Simulation summary

crystal	symmetry	case	method	remark	result	measured
Al3Cu2Y	P6/mmm	Zn incorporated on the Al sublattice (ZnAl), 1/18 substitution	PET-MAD-S 1.6 (machine-learned potential)	-	ΔE_sub 0.14 eV	-
NiGe4	P4/nbm	(101) surface plane, 5.7 Å thick layer	N12	-	work function φ 4.13 eV	-
TiCs2ClBr5	I4mm	(100) surface plane, 3.7 Å thick layer	LDA	-	CBM depth below vacuum 4.72 eV	-
In2Al3P2Sb3	Cm	neutral O interstitial, 30-atom cell, from the pure elements	HSE06	doubtful: it includes the strain energy of another functional's geometry	defect formation enthalpy ΔH_f -3.12 eV	-
CoCrTi2	Fm-3m	(110) surface plane, 8.4 Å thick layer	vdW-DF-C09	doubtful: it includes the strain energy of another functional's geometry	surface formation energy 2.87 J/m²	-
AlAu2	I41/amd	-	PBEsol	-	near-Fermi-level density of states (DOS, window half-width ≈ 0.2 eV) 0.307 states/eV per atom	-
SrSbO2Cl	P21/m	(010) surface plane, 12.5 Å thick layer	HISS	doubtful: it includes the strain energy of another functional's geometry	surface formation energy 0.42 J/m²	-
PtAgRbF6	P312	neutral Ag self-interstitial (Ag_i), pure-element reservoirs, 27-atom supercell	mBEEF	doubtful: it includes the strain energy of another functional's geometry	defect formation enthalpy ΔH_f 1.82 eV	-
AlGa2LaMg	I-4m2	-	PBEsol	without LO-TO splitting	highest optical phonon frequency at Γ 283 cm⁻¹	-
CoHfSr4O8	Cmmm	neutral Sr vacancy defect (VSr) (site 1 of 2), pure-element reservoirs, 28-atom supercell	r2SCAN+rVV10	doubtful: it includes the strain energy of another functional's geometry	defect formation enthalpy ΔH_f 8.24 eV	-
In2PAs	Pca21	neutral P vacancy defect (VP), pure-element reservoirs, 32-atom supercell	r2SCAN+SOC	doubtful: it includes the strain energy of another functional's geometry	defect formation enthalpy ΔH_f 1.95 eV	-
Cd2OTe	I-42d	(110) surface plane, 6.1 Å thick layer	LDA	-	CBM depth below vacuum 4.66 eV	-
Pd4Pt2Fe4CrMn	P-1	-	PBEsol	-	volume per atom 13.5 Å³ per atom	-
cubic indium oxide	-	-	r2SCAN+rVV10	-	theoretical maximum bandgap in the neighbourhood of the Fermi energy 1.653 eV; theoretical gap between the highest occupied and lowest unoccupied levels 1.653 eV	band gap 2.72 eV (single crystal, indirect, optical absorption)
Zn3BeTe4	P-43m	I incorporated on the Te sublattice (ITe), 1/16 substitution	PBEsol	-	ΔE_sub 1.42 eV	-
RhRuZr4	P4/mmm	(110) surface plane, 9.3 Å thick layer	r2SCAN	-	work function φ 3.87 eV	-